According to DFT (PBE), an IrPtSi₂(100) slab (Pmn2₁, No. 31) (7.1 Å thin film) has a work function Φ of 4.94 eV.
According to PET-OMAD-S (machine-learned potential), HfTiN₂ (P4/mmm, No. 123) has a mixing energy relative to HfN and TiN in the Fm3̄m structure of 27.31 meV/atom.
At the r2SCAN meta-GGA level, the (010) surface of Ti2N2O (Cc) (5.1 Å film) shows a γ_surf of 1.48 J m-2.
At the r²SCAN+SOC level, chlorine substituting for phosphorus in LiFeP (P4/nmm, No. 129) (substituted fraction x = 1/8) shows an electronic density of states near the Fermi level (within about 0.4 eV) of 0.413 states/eV per atom.
At the revPBE+D3(BJ) level, a K₃P(0001) slab (P6₃/mmc, No. 194) (20.3 Å thin film) shows an ionization energy of 1.94 eV.
At the r²SCAN+rVV10 level, an AgBiS₂(112̄0) slab (R3̄m, No. 166) (8.0 Å thin film) shows an ionization energy of 4.83 eV.
At the PET-OMat-S (machine-learned potential) level, the (001) surface of monoclinic ZrO2 (P21/c) (7.8 Å film) shows a γ_surf of 1.16 J m-2. In the lab, ZrO2 (monoclinic, P21/c) shows a mean surface energy of 1.9 J/m² (surface enthalpy, derived from calorimetric data).
According to DFT (PBEsol), a neutral carbon interstitial defect in MgAg (R3̄m, No. 166) (32-atom host supercell, Mg-rich regime) has a defect formation energy of 2.55 eV.
According to DFT (PBEsol), a bcc Fe(111) slab (Im3̄m, No. 229) (4.0 Å thin film) has a net magnetization of 2.61 μB per atom.
At the DFT-LDA level, iodine substituting for selenium (site 2 of 3) in a sheet of W₂Mo₂S₅Se₃ (16.7% I doping) (remark: doubtful) shows a CBM depth below vacuum of 4.02 eV.
At the PBE+D3 level, a TlAuP₂(112̄0) slab (R3m, No. 160) (4.0 Å thin film) (remark: doubtful: it includes the strain energy of another functional's geometry) shows a γ_surf of 0.58 J m-2.
At the DFT (PBE) level, PdSeS (Pca2₁, No. 29) (remark: doubtful) shows an electronic density of states near the Fermi level (within about 0.4 eV) of 0.169 states/eV per atom.
At the DFT (PBE) level, MnCoBi₃Sb (Pm, No. 6) shows an electronic density of states near the Fermi level (within about 0.4 eV) of 0.637 states/eV per atom, a spin polarisation of the electronic states near the Fermi level of -16.11 % and a highest spin moment of any atom of 3.006 μB.
At the DFT (PBE) level, a Zr₂CN(101̄0) slab (R3̄m, No. 166) (4.7 Å thin film) shows a work function Φ of 3.63 eV.
According to DFT (PBE), Cu3Au-type MnPt₃ has an electronic density of states near the Fermi level (within about 0.4 eV) of 0.816 states/eV per atom, a spin polarisation of the electronic states near the Fermi level of 27.68 % and a highest spin moment of any atom of 3.779 μB. In the lab, MnPt3 (Pm-3m) shows an ordered moment of 3.6 μB (for Mn).
According to HSE06 hybrid DFT, ScInN2 (P4/mmm) has a calculated direct gap Eg,dir of 2.081 eV.
At the DFT (PBE) level, the (10-10) surface of 2H-AuAlO2 (P63/mmc) (7.6 Å film) shows an ionization energy of 4.82 eV.
According to HSE06 hybrid DFT, a Sn₂STe(112̄0) slab (R3̄m, No. 166) (6.4 Å thin film) (remark: doubtful: the step to a band edge, which was taken from another method's bands, may not hold here) has a work function Φ of 4.40 eV.
According to DFT (PBE), LaYNi₂C₄ (Pmm2, No. 25) has a lattice parameter a of 3.806 Å, a b of 4.547 Å and a c-axis lattice parameter of 6.088 Å.
At the DFT-LDA level, BaSrZrSnO₆ (Pmmm, No. 47) shows a CBM effective mass of 0.39 m_0.
According to DFT-LDA, a SnCSi₆(112̄0) slab (R3m, No. 160) (11.2 Å thin film) has an electronic density of states near the Fermi level (within about 0.2 eV) of 0.252 states/eV per atom.
At the optB88-vdW level, a neutral Lu vacancy in YLuSe2F2 (R-3m) (24-atom cell, from the pure elements) (remark: doubtful: it includes the strain energy of another functional's geometry) shows a defect formation energy of 7.96 eV.
According to DFT (PBE), a ScHgGaO₄(112̄0) slab (R3m, No. 160) (6.7 Å thin film) has a CBM depth below vacuum of 4.20 eV.
According to revPBE, platinum substituting for gold in PdAu (R3̄m, No. 166) (+0.8% equibiaxial strain in (0001) ∥ cubic {111}, replacing 1 in every 16) (remark: doubtful: it includes the strain energy of another functional's geometry) has an energy of substitution of 0.32 eV.
According to DFT (PBEsol), a Mo(111) slab (Im3̄m, No. 229) (5.4 Å thin film) has a work function Φ of 4.10 eV. Experimentally, the (111) surface of Mo (Im-3m) has a work function of 4.55 eV (bcc, single crystal, (111) face).
At the DFT-LDA level, a neutral aluminum interstitial in ZnAl₆SiN₈ (Pm, No. 6) (32-atom supercell) shows a calculated largest energy gap near the Fermi level of 1.574 eV and a calculated HOMO-LUMO gap of 0.000 eV.
According to DFT (PBEsol), a (110)-oriented film of CoSi₂ (approx. thickness 8 Å, Ti instead of the outermost Si) has a calculated bandgap of 0.00 eV.
At the r2SCAN meta-GGA level, SrFe2As2 (I4/mmm) (remark: doubtful) shows an electronic density of states near the Fermi level (within about 0.2 eV) of 0.580 states/eV per atom.
At the r2SCAN meta-GGA level, selenium substituting for arsenic in pyrite-type PdAs₂ (substituted fraction x = 1/16) shows a lattice parameter a of 6.040 Å, a doped-site bond distance d_avg, averaged over the 4 nearest neighbours of 2.530 Å and a per-atom volume change ΔV/V0 of 0.599 %.
At the DFT-LDA level, MgSn₂O₄ (Imma, No. 74) shows a lattice parameter a of 6.212 Å, a b of 6.928 Å and a c-axis lattice parameter of 8.725 Å.
According to DFT (PBEsol), a neutral Ga vacancy in GaAl3N4 (Cm) (under -2.25% of biaxial strain in the (001) plane ({10-11} on the underlying hexagonal axes), 32-atom cell, from the pure elements) has a defect formation energy of 7.59 eV.
At the DFT (PBEsol) level, a TiTa₂Si₆(001) slab (C222, No. 21) (6.6 Å thin film) shows a γ_surf of 2.61 J m-2.